In<sub>2</sub>Nb [P4/mmm] was studied in r2SCAN, where its 400–700 nm absorption cross section per volume of a sphere in water in the small-particle limit equals 9.9 μm²/μm³ and its 700–1350 nm absorption cross section per volume of a sphere in water in the small-particle limit equals 6.7 μm²/μm³.
TiNp<sub>3</sub>K<sub>4</sub>S<sub>8</sub> [R-3m] was studied in r2SCAN+rVV10, where its formation energy per atom equals -1.83 eV per atom.
Within r2SCAN+rVV10, RhBiCl<sub>6</sub> [C2] is found to have an average net Bader charge per Bi atom of 1.75 e, an average net Bader charge per Rh atom of 1.01 e and an average net Bader charge per Cl atom of -0.46 e.
AlGaCu<sub>2</sub>S<sub>4</sub> [I-4] was studied in r2SCAN, where its C<sub>11</sub> equals 118 GPa, its C<sub>12</sub> equals 69.3 GPa, its C<sub>13</sub> equals 72.0 GPa, its C<sub>33</sub> equals 121 GPa, its C<sub>44</sub> equals 53.5 GPa and its C<sub>66</sub> equals 53.4 GPa.